Within DFT (LDA), the (1 0 0) Cd₂HgS₂Te surface (I4̄m2) (d_slab = 8.6 Å) (remark: doubtful: it includes the strain energy of another functional's geometry) is found to have a surface energy of 0.42 J/m².

Within DFT-PBEsol, Hf₆GaBi₂ (P6̄2m) (remark: without LO-TO splitting) is found to have a highest zone-center phonon frequency of 274 cm⁻¹.

Ti₅Ru₄Cu (P4/m) was studied in DFT-HSE06 (remark: doubtful: it includes the strain energy of another functional's geometry), where its formation energy equals -0.78 eV per atom.

Within DFT-HSE06, Bi substituting for Nb in Nb2GaC MAX phase (P63/mmc) (1 in 16) is found to have a density of states within about 0.4 eV of the Fermi level of 0.331 states/eV per atom.